transition-state theory on r2SCAN+rVV10 gives the reaction [C5H7O2]* + MoCp2H2 → H* + [C5H7O2]MoH(C5H5)2* (MoCp2H2 = bis(cyclopentadienyl)dihydridomolybdenum) at a full inhibitor layer of acetylacetone (enol) (bound by Hacac → C5H7O2* + ½ H2; 2.7 per nm²) on bare W(110) (1.48 nm² cell, gas at 10 Pa) (remark: not checked against measurements; from a constrained structure, not a true saddle; with estimated vibrations) a log10 of the rate constant of the reaction from the adsorbed state in s⁻¹ (250 °C) of -41.1.

transition-state theory on rev-vdW-DF2//r2SCAN+rVV10 gives the reaction AlHMe2 → AlMe2* + H* (AlHMe2 = hydridodimethylaluminium) at a full inhibitor layer of butanethiol (bound by BuSH → C4H9S* + ½ H2; 6.1 per nm²) on clean Cu(111) surface (surface cell area 1.48 nm², p = 10 Pa) (remark: not checked against measurements; from a constrained structure, not a true saddle; the top may be a constrained point on the way into the layer; with estimated vibrations) a log10 of the rate constant of the reaction from the adsorbed state in s⁻¹ (250 °C) of -10.7.